Q: What does RPBE//rev-vdW-DF2 give for the H adatom on Cp-covered Ru(0001) (1.9 Cp nm⁻²) (1.59 nm² cell) (remark: the same calculation in rev-vdW-DF2 missed its lab check on clean surfaces; the clean surface's cell may differ in width)?
A: The shift in adsorption energy vs. the clean surface (positive if weaker) is 0.04 eV.